First-principles data

formula, system, functional, remark, result
gas-phase reaction Al(CH3CH(CH2)CH3)2(Me-amd) → AlH(CH3CH(CH2)CH3)(Me-amd) + CH3C(CH2)CH3, "Me-amd: N,N'-dimethylacetamidinate", PBE0-D3(BJ), not checked against measurements, ΔrH(298 K) 111.7 kJ/mol; entropy change on reaction at a temperature of 298 K and a pressure of 1 bar 182 J/(mol K)
gas-phase reaction CH3C(CH2)NC(CH3)NC(CH3)CH3 → CH3C(CH3)NC(CH3)NH + CH2CCH2, -, rev-vdW-DF2//PBE0-D3(BJ), not checked against measurements, ΔrH(298 K) 137.5 kJ/mol